Calculated properties

With DFT (r2SCAN), we obtain for Cd substituting for Pd (next to 8 Pd and 4 Ta) in tetragonal TaPd6Bi (No. 123) (1 of 24 replaced) a substitution energy E_sub of 1.2 eV.

Calculations on the (1 0 0) face of orthorhombic Au3AgSn2 (No. 63) (12.0 Å thick layer) with hybrid DFT (HSE06) yield a calculated band gap E_g of 0.0 eV.

With TASK, we obtain for a neutral Al vacancy in Zr2Al2Si2C5 (R-3m) (33-atom cell) a density of states within about 0.4 eV of the Fermi energy of 0.212 states/eV per atom.

Calculations on a neutral vanadium-on-Al antisite defect (next to 7 Fe and 7 V) in rhombohedral V3Fe3Al2 (No. 160) (32-atom supercell, referenced to the pure elements) with PET-OMat-S (machine-learned potential) yield a formation enthalpy of 0.7 eV.

With DFT (r2SCAN), we obtain for the (110) surface of Pb3SnSe4 (P4/mmm) (9.1 Å film) an ionisation energy of 4.3 eV.

With PET-OMat-S (machine-learned potential), we obtain for WMn2Ga (P4/mmm) a V/N of 13 Å3/atom.

With BEEF-vdW, we obtain for Au substituting for Zn in tetragonal Ba2Zn2AsSbF2 (No. 99) (1 of 8 replaced) (remark: doubtful: it includes the strain energy of another functional's geometry) a substitution energy E_sub of 0.4 eV.

Calculations on F substituting for N in tetragonal CaRhN (No. 123) (1 of 8 replaced) with DFT (r2SCAN) yield a density of states within about 0.4 eV of the Fermi energy of 0.477 states/eV per atom.

With rVV10, we obtain for monoclinic Hf2TiS5Se (No. 8) a minimum optical phonon frequency ω_min at the Γ point (imaginary modes negative) of -70.50 cm⁻¹.

With MACE-MPA-0 (machine-learned potential), we obtain for cubic BaSrIn (No. 216) a V/N of 48 Å3/atom.

Calculations on orthorhombic Mn8GaGe3 (No. 38) with DFT (r2SCAN) yield a magnetization M of 2.4 μ_B/atom.

With DFT (r2SCAN), we obtain for the (1 1 1) face of cubic Rh6Al2B (No. 225) (9.0 Å thick layer) a vacuum work function of 4.8 eV.

With PET-OMat-S (machine-learned potential), we obtain for the (101) surface of Zr2Sn (I4/mcm) (6.6 Å film) a γ_surf of 1.4 J m⁻².

Calculations on the (10-10) surface of MgVN2 (R-3m) (6.7 Å film) with DFT-PBEsol yield a vacuum work function of 4.2 eV.

Calculations on monoclinic SnSi3Ge2C2 (No. 6) with DFT (r2SCAN) (remark: doubtful) yield a density of states within about 0.4 eV of the Fermi energy of 0.270 states/eV per atom.

Calculations on Sc substituting for Ta (site 2 of 2) in TaIr (Pmma) (1 in 12) with DFT (r2SCAN) yield an a of 13.77 Å, a lattice constant b of 2.886 Å, a lattice constant c of 4.815 Å, a ⟨d_NN⟩ (dopant site, 12-fold coordination) of 2.841 Å and a relative variation of the volume per atom of 0.482 %.